First-principles data

## Cu3BrI2 (space group Imm2, orthorhombic)
GGA-PBE results
remark: doubtful
mean electronic relative permittivity: 6.269
long-wavelength refractive index (mean over directions): 2.504

## Ga2AlP2As (space group P3m1, trigonal), (11-20)-oriented surface, t_film = 5.9 Å
HSE06@PBE results
calculated band gap: 0.95 eV